With r2SCAN molecular dynamics, we obtain for the recoil ejection of SiCl from the surface of Si0.5Ge0.5(100)-2×1 passivated with one chlorine atom per dimer atom (whole SiCl group kicked along the outward surface normal, 3 Si–Ge bonds to the surface, group's Si atom 2.03 Å below the topmost atom, 1.22 nm² cell, 0 K) (remark: not checked against measurements) an estimated outward kinetic energy Ek retained by SiCl after ejection by a recoil of 7.69 eV of 0.46 eV and an estimated outward kinetic energy Ek retained by SiCl after ejection by a recoil of 8.155 eV of 0.89 eV.

Calculations on the recoil ejection of SiCl from the surface of Si(100)-(2×1), with one OH and one H on each dimer, and every OH on the same side of the row, then modified (OH replaced by Cl: 3.4 per nm²) (kick along the outward normal to the group SiCl as a whole, which has 3 Si-Si bonds to the surface and whose Si lies 1.95 Å below the highest atom, 1.18 nm² cell at 0 K) with r2SCAN molecular dynamics (remark: not checked against measurements) yield an estimated outward kinetic energy Ek retained by SiCl after ejection by a recoil of 10.19 eV of 0.61 eV and an estimated outward kinetic energy Ek retained by SiCl after ejection by a recoil of 11.38 eV of 2.80 eV.